DFT results

| compound | symmetry | system | method | result |
|---|---|---|---|---|
| Y4EuGe2Si2 | Cmce, No. 64 | - | PBE+U | largest spin moment on one atom 6.710 μB |
| TaLuO4 | P-4m2, No. 115 | at p = 5 GPa | HSE06@PBE | calculated band gap 4.50 eV |